Calculated properties

the reaction Al(CH3CH(CH2)CH3)3F* → Al(CH3CH(CH2)CH3)3* + F* on Al-terminated γ-TiAl(110)
functional: rev-vdW-DF2
remark: this method missed its lab check; only an estimate, as no saddle converged
activation energy (Ea) relative to the adsorbed reactant state: 1.05 eV

cubic aluminum antimonide in F4̄3m, cubic, Se_Sb at the (111) intrinsic stacking fault, q = +1, with respect to the same defect in the bulk on the polar fault's low-energy side
functional: PBEsol on rescaled r²SCAN geometries (VASP)
remark: not checked against measurements; uncertain by about 0.005 eV from the potential step across the fault
relative defect energy ΔE at a hexagonal (h) site 0.5 Å from the fault mid-plane towards the anion-polar face: 0.003 eV
E_seg (hexagonal stacking, 3.1 Å from the fault midplane toward the cation face): 0.000 eV

the reaction BCl3* → BCl2* + Cl* on Co(0001)
functional: r²SCAN+rVV10//rev-vdW-DF2
remark: not checked against measurements
surface reaction energy ΔE, each adsorbate in its own cell: -0.62 eV

gas-phase dissociative ionization e⁻ + Rh(acac)(C4H6) → Rh(acac) + 1,3-C4H6⁺ + 2 e⁻, acac: acetylacetonato, ligand: butadiene
functional: B2GP-PLYP-D3(BJ)//ωB97X-D3(BJ)
remark: not checked against measurements; a ground state's spin is unsure
thermochemical threshold at 0 K: 12.34 eV

Ti(NH)(a) → Ti(a) + NH(a) on the TiN(100) surface terminated by both N and Ti
functional: harmonic transition-state theory on optB88-vdW//rev-vdW-DF2
remark: the same calculation in rev-vdW-DF2 missed its lab check on barriers
log₁₀ of the forward rate constant kf (s⁻¹) at 200 °C: -10.9
log₁₀ of the forward rate constant kf (s⁻¹) at 300 °C: -6.9
log₁₀ of the forward rate constant kf (s⁻¹) at 400 °C: -4.0
log10 of the reverse rate constant in s⁻¹ at 300 °C, per site at unit coverages: 11.1

Al,Ti-codoped polar orthorhombic (Pca2_1) Hf₀.₅Zr₀.₅O₂ with Al on 12.5% and Ti on 6.25% of the cation sites and compensating vacancies on 3.12% of the O sites, fully relaxed, single Hf₁₃Zr₁₃Al₄Ti₂O₆₂ SQS
functional: r²SCAN+rVV10
remark: a more distorted form of the stress-free polar phase is lower
effective number of nearest neighbors of Ti: 4.8
average bond length lav of Ti: 1.939 angstrom
effective number of nearest neighbors of O: 3.0
average bond length lav of O: 2.064 angstrom

an O vacancy near the interface of amorphous HfO2 on amorphous InGa3Zn2O8, 5.0 Å into the amorphous InGa3Zn2O8 from interface 2, at a site bonded to 2 Ga + 1 In, Fermi level at the VBM of amorphous InGa3Zn2O8, against O2 molecules
functional: HSE
remark: one site in one model; includes a wider rearrangement of the stack; not checked against measurements
formation energy of the defect with charge q = +1: 1.86 eV

pristine α-MoO₃(010), ligand transfer O* + TiF4 → O-TiF3* + F*, which hands F to a top Mo atom (originally bonded to 6 O), cell area 1.29 nm²
functional: r²SCAN+rVV10
remark: the slab may be too thin
fluorine-molybdenum distance in the transition-state geometry, for the bond that forms: 1.93 angstrom
titanium-oxygen distance in the transition-state geometry, for the bond that forms: 1.84 angstrom
Ti-F separation at the saddle point (bond broken in the reaction): 2.84 angstrom
lower bound on the imaginary frequency of the transition state: 37 1/cm

M-phase (P21/c) Hf₀.₅Zr₀.₅O₂ (1̄01) film with 8 layers of metal ions and vacuum on both sides, alternating Hf/Zr layers, coverage of 1 H₂O per 35 Å² surface cell on each side
functional: one-shot HSE06 on r²SCAN+rVV10 orbitals and geometries
remark: not checked against measurements; sensitive to the arrangement of H; the k-mesh can miss a band edge
bulk-referenced electron affinity (average of the two surfaces): 2.25 eV

TiO₂ (rutile, P4₂/mnm, clean (110) surface), etch step *TiBr + HBr(g) → *TiBr-Br + H (on 1 O) (HBr splitting its H-Br bond; once the site has reacted with 1 HBr), cell area 1.15 nm²
functional: RPBE//r²SCAN+rVV10
remark: not checked against measurements; sensitive to the slab's thickness
energy of adsorption before the reaction step (negative if bound): 0.25 eV

SnO₂ (P42/mnm) doped on the Sn site at an atomic ratio W/(W + Sn) = 3.12% (8.6×10²⁰ cm⁻³), periodically repeated neutral dopants, lattice constants fixed at the undoped r2SCAN values, no SOC
functional: LAK on r²SCAN geometries
remark: not checked against measurements
Fermi level referenced to the CBM in the charged, jellium-compensated undoped cell with as many conduction electrons: 1.076 eV

Rh on Mo's site in free-standing monolayer 2H-MoSe2
functional: HSE
remark: such values missed their lab check
trap level Et − Ev (2+/+): -0.21 eV
trap depth Ec − Et (2+/+): 2.19 eV
absolute (+2/+1) transition level (vacuum level = 0): -5.94 eV
trap level Et − Ev (+/0): 0.65 eV
trap depth Ec − Et (+/0): 1.33 eV
absolute (+1/0) transition level (vacuum level = 0): -5.07 eV

the first intermediate in the aqueous cleavage of the Si-N bond of Si(CH3)(OH)2-NHSiH3 (a cluster model of SiCN) by HF with H3O⁺, 3 further explicit waters, etchant at 1 mol/L, its parts already together, associative path; at this point: adduct
functional: ωB97M-V/SMD//B3LYP-D4
WBI of the Si–N bond to the leaving group: 0.39
IAO net charge q(Si) of the central atom: 1.79 e
leaving-nitrogen IAO charge: -0.94 e
bond order (Wiberg) of the new Si–F linkage: 0.48

uncovered (111) face of CoSi₂ with a terminal silicon–cobalt–silicon trilayer, surface Si atom (bonded to 3 Co and 2 Si, and to N of the adsorbate; 0.1 Å above the adsorbate-free surface's top heavy atom; one of 3 alike) beside intact adsorbed Hf(NMe2)4, adsorbed at a surface density of 0.91 × 10¹⁴ per cm²
functional: r²SCAN+rVV10
shortest Si–Co bond: 2.26 angstrom
Si-Co bond length (max): 2.29 angstrom
minimum bond distance r_min(Si–Si): 2.58 angstrom
longest Si–Si bond: 2.61 angstrom
Si–N bond length to the adsorbate: 1.87 angstrom

gaseous Zr(NMe2)2(OH)2, name: bis(dimethylamido)dihydroxozirconium
functional: binary-encounter-Bethe (BEB) theory on Hartree-Fock orbitals with an ωB97M-V threshold
remark: not checked against measurements; Hartree-Fock's electronic state may differ from DFT's
Maxwell-averaged electron ionisation rate coefficient ⟨σv⟩ at Te = 2 eV: 7.5e-16 m³/s
Maxwell-averaged electron ionisation rate coefficient ⟨σv⟩ at Te = 3 eV: 5e-15 m³/s
Maxwell-averaged electron ionisation rate coefficient ⟨σv⟩ at Te = 5 eV: 2.9e-14 m³/s
Maxwell-averaged electron ionisation rate coefficient ⟨σv⟩ at Te = 10 eV: 1.5e-13 m³/s

splitting of surface-bound BF into adsorbed boron and fluorine atoms on Ir(211)
functional: harmonic transition-state theory on RPBE//rev-vdW-DF2
remark: the barrier may be too low, as DFT didn't follow the whole path
log₁₀ of the forward rate constant kf (s⁻¹) at 200 °C: -5.5
log₁₀ of the forward rate constant kf (s⁻¹) at 300 °C: -2.3
log₁₀ of the forward rate constant kf (s⁻¹) at 400 °C: -0.1
log10 of the reverse rate constant in s⁻¹ at 300 °C, per site at unit coverages: 6.2

the gas-phase dissociation Co(SiH3)(CO)4⁻ → Co(CO)4⁻ + SiH3
functional: ωB97M-V//ωB97X-D3(BJ)
remark: not checked against measurements; the double hybrid and the other functionals disagree
dissociation energy (T = 0 K): 0.82 eV

Sn-doped InGaZnO₄ (R3m, 25% of In sites substituted, 3.1×10²¹ cm⁻³), crystal with separate Ga and Zn layers, neutral dopants in a periodic supercell, undoped r2SCAN lattice parameters, without SOC
functional: LAK on r²SCAN geometries
remark: not checked against measurements
ratio of free-electron concentration to dopant concentration: 1

gaseous ZnMe2(NHMe2), name: (dimethylamine)dimethylzinc
functional: ωB97M-V//ωB97X-D3(BJ)
energy change on structural relaxation of the cation after vertical ionization: -1.01 eV

gaseous (cyclopentadienyl)tris(dimethylamido)titanium (TiCp(NMe2)3), C atom (bonded to 3 H and N; one of 6 alike), free molecule
functional: PBEsol ΔSCF on r²SCAN+rVV10 geometries
C 1s XPS binding energy on the vacuum scale with single-line experimental calibration: 290.66 eV
shift in C 1s core ionisation energy relative to carbon attached to 4 H in CH₄ gas: -0.18 eV

4H-SiC(0001̄), otherwise H-terminated, reaction NH2* → NH* + H* (decomposition of an adsorbed fragment; the group's H moves to a surface C atom that is two bonds from its site) at two neighbouring top atoms (C-NH2 and bare C), surface supercell of 0.98 nm²
functional: transition-state theory on RPBE//r²SCAN+rVV10
remark: r2SCAN+rVV10 missed its lab check on barriers
base-10 logarithm of the barrier-crossing rate constant in s⁻¹ at 1100 °C: 9.5
base-10 logarithm of the barrier-crossing rate constant in s⁻¹ at 1350 °C: 10.1
base-10 logarithm of the barrier-crossing rate constant in s⁻¹ at 1600 °C: 10.5

cubic copper in Fm3̄m, cubic, substitutional-interstitial Mo-H pair (Mo on the Cu site), 1.87 Å pair in a 108-site cell, 4 host atoms common to both first shells, H–Cu coordination number 5
functional: RPBE on rescaled r²SCAN geometries
remark: not checked against measurements
binding energy Eb (positive values indicate an attractive interaction): 0.266 eV

the gas-phase dissociative ionization e⁻ + C2F3Br → C2F3 + Br⁺ + 2 e⁻, parent molecule: bromotrifluoroethylene
functional: PBE0-D3(BJ)//ωB97X-D3(BJ)
thermochemical threshold at 0 K: 15.22 eV

SiMe3Cl adsorbed on bare InP(110), coverage 0.68 per nm², intact
functional: r²SCAN+rVV10
deformation energy of the substrate: 0.04 eV
adsorbate contribution to the deformation energy: 0.06 eV
interaction energy of the deformed adsorbate and surface: -0.78 eV
nonlocal vdW term of the adsorption energy: -0.33 eV

a-HfO₂/a-Al₂O₃ stack, mean line of the regular O atoms inside the amorphous HfO2 in a stack
functional: PBEsol ΔSCF on HSE06 geometries
remark: one small model of the interface
O 1s peak position (binding energy, amorphous HfO₂ VBM at zero, calibrated to one experimental peak): 528.61 eV

bare Mo(110), bis(ethylbenzene)molybdenum adsorbed on a full inhibitor layer of 3-hexyne (bound by hexyne → C6H9* + ½ H2; 3.3 per nm²), less one molecule per cell,, 1.54 nm² cell, gas at 10 Pa
functional: transition-state theory on r²SCAN+rVV10
remark: not checked against measurements; a structure isn't fully relaxed; with estimated vibrations
base-10 logarithm of the equilibrium fractional coverage of the intact adsorbate at 250 °C, without reactions: -7.3

TiCl₄ adsorption complex on clean Ru(101̄0), undissociated, 1.09 molecules/nm²
functional: rev-vdW-DF2
shortest interfacial Ti-Ru bond, adsorbate Ti to substrate Ru: 2.54 angstrom

gaseous TiClBr3⁻, doublet, anion of: tribromochlorotitanium
functional: ωB97X-D3(BJ)
net Hirshfeld charge on the Ti atom: 0.21 e
net Hirshfeld charge on the Cl atom: -0.29 e
Hirshfeld charge on each Br atom: -0.30 e
Ti Hirshfeld spin population: 0.90
Cl Hirshfeld spin population: 0.02
spin population (Hirshfeld) of each bromine atom: 0.02

non-crystalline In–Ga–Zn oxide with [In]:[Ga]:[Zn] = 2:2:1, In atom (bonded to 6 O at 2.07 to 2.48 Å), pristine, quenched model 7
functional: r²SCAN
remark: such values missed their lab check, which had only other elements; a learned potential made the glass; the sign means little, as η is near 1
quadrupole coupling constant C_Q of ¹¹⁵In: -170 MHz
quadrupolar asymmetry parameter ηQ: 0.94

wurtzite AlN with Nd on 16.7% of the cation sites, stress-free, one quasi-random Al40Nd8N48 cell
functional: r²SCAN
open-circuit longitudinal sound velocity along the c axis: 8.71 km/s

monoclinic zirconium dioxide, point defect Cl_O, charge 0, spin 1/2, on the O site with 3 Zr at a mean 2.09 Å, about C1 symmetry, nucleus: Zr with 7 O at 2.06 to 2.30 Å, 5.58 Å from the atom with the most spin
functional: r²SCAN on HSE06 geometries
remark: hardly checked against measurements for such a metal; much of the isotropic part may be the PAW potential's error; the isotropic part is numerically unsure by about 3 MHz; the orbital term is left out, and may be large; the isotropic part lacks core polarization; in a test radical the isotropic part was over 25% off the all-electron value
⁹¹Zr isotropic hyperfine coupling constant: -4.62 MHz

non-crystalline In–Ga–Zn oxide with [In]:[Ga]:[Zn] = 3:1:2, In atom (neighbours O at 2.05, 2.11, 2.18 and 2.28 Å; nearest metal Zn at 2.91 Å; 2.23 Å from the defect) at an O vacancy (charge +1; the missing O was bonded to 2 In and 1 Ga; nearest metals Ga at 1.7 Å, In at 2.2 Å, In at 2.4 Å, Ga at 3.2 Å and Zn at 3.4 Å)
functional: r²SCAN
remark: not checked against measurements; a learned potential made the glass; it may ionize in a larger cell; this method's Ga and In couplings were 30 to 70% too small in two measured radicals; the isotropic part lacks core polarization; this form is never the stable one in HSE06
isotropic hyperfine constant A_iso of ¹¹⁵In: 861 MHz
¹¹⁵In hyperfine interaction along the principal axis of weakest coupling: 813 MHz
intermediate-magnitude principal value of the ¹¹⁵In hyperfine tensor: 822 MHz
strongest principal hyperfine coupling to the indium-115 nucleus: 948 MHz